Simulation summary

BaCdBiF (space group P4/nmm) by DFT (PBEsol) → formation energy -1.7 eV/atom